Simulation summary

| Compound | System | Method | Remark | Result |
|---|---|---|---|---|
| a free-standing (101) film of 4 cation layers cut from polar orthorhombic (Pca21) HfO2 | polar axis c, with 3 H2O taken up on each face and 1 × (H⁺ taken off on the positive face and H⁺ added on the negative face) per 36 Å² cell | HSE06 on r2SCAN+rVV10 geometries | not checked against measurements; the bare film is only metastable | energy change from the bare film (per cell, taking up H2O, negative if favorable) -8.288 eV |
| a free-standing (011) film of 8 cation layers cut from polar orthorhombic (Pca21) ZrO2 | polar axis c, with 1 × (OH⁻ added on the positive face and H⁺ added on the negative face) per 38 Å² cell | r2SCAN+rVV10 | not checked against measurements; the bare film is only metastable | energy change from the bare film (per pair of charges put on the faces, taking up H2O, negative if favorable) -2.824 eV |
| a free-standing (001) film of 6 cation layers cut from polar orthorhombic (Pca21) Hf0.5Zr0.5O2 | polar axis c, Hf and Zr in alternate planes, with 1 × (O replaced by N on the positive face and H⁺ added on the negative face) per 26 Å² cell | one-shot HSE06 on r2SCAN+rVV10 orbitals and geometries | not checked against measurements; rough, as the bare film leaves this phase | energy change from the bare film (per pair of charges put on the faces, taking up NH3 and giving off H2O, negative if favorable) 3.063 eV |